First-principles data

ruthenium monosilicide (Pm-3m), Sn dissolved, element-rich limits at μ<sub>i</sub> = μ<sub>i</sub>(pure element) or where a vacancy formation energy reaches zero, other compounds neglected; optB86b-vdW on r2SCAN geometries (remark: the same calculation in r2SCAN missed its lab check); activation energy for Si-vacancy-mediated diffusion at equilibrium under Ru-rich conditions, referenced to the most stable site: 2.04 eV; activation energy for Si-vacancy-mediated diffusion at equilibrium under Si-rich conditions, referenced to the most stable site: 2.64 eV
titanium monosilicide (Pnma), Zn dissolved, element-rich limits at μ<sub>i</sub> = μ<sub>i</sub>(pure element) or where a vacancy formation energy reaches zero, other compounds neglected; DFT-r2SCAN (remark: this method missed its lab check); activation energy for Si-vacancy-mediated diffusion at equilibrium under Ti-rich conditions, referenced to the most stable site: 4.26 eV; activation energy for Si-vacancy-mediated diffusion at equilibrium under Si-rich conditions, referenced to the most stable site: 5.87 eV